HSE06@PBE gives the (001) tetragonal Ge surface (#96) (10.5 Å film, hydrogen-capped) a calculated band gap of 1.7 eV.
PBEsol gives a 2D form of Hf2SnS6 an electron affinity of 5.5 eV.